Computed values

We ran HSE06 on r2SCAN+rVV10 geometries on α-PbO2-type TiO2 with 1 Al for Ti and 1 Ta for Ti in 8 formula units (lowest arrangement found, stress-free) (remark: the same calculation in r2SCAN+rVV10 missed its lab check; these methods wrongly put other TiO2 phases below rutile; the α-PbO2-type cell's phonons weren't tested) and found that its energy difference ΔE relative to the rutile structure is -9.4 meV per formula unit. We ran GGA-PBEsol on α-PbO2-type TiO2 with 4 Al for Ti and 4 Sb for Ti in 8 formula units (lowest arrangement found, stress-free) (remark: the same calculation in r2SCAN+rVV10 missed its lab check; these methods wrongly put other TiO2 phases below rutile; the α-PbO2-type cell's phonons weren't tested) and found that its energy difference ΔE relative to the rutile structure is 13.1 meV per formula unit. We ran GGA-PBEsol on anatase TiO$_{2}$ with 1 Ti replaced by Sn in a supercell of 16 formula units (cell relaxed at zero pressure) (remark: the same calculation in r2SCAN+rVV10 missed its lab check; these methods wrongly put other TiO2 phases below rutile) and found that its energy difference ΔE relative to the rutile structure is -47.3 meV per formula unit. We ran r2SCAN+rVV10 on anatase TiO$_{2}$ with 4 Ti replaced by Ge in a supercell of 8 formula units (a single unstressed quasi-random cell) (remark: this method missed its lab check; these methods wrongly put other TiO2 phases below rutile) and found that its energy difference ΔE relative to the rutile structure is 116.5 meV per formula unit.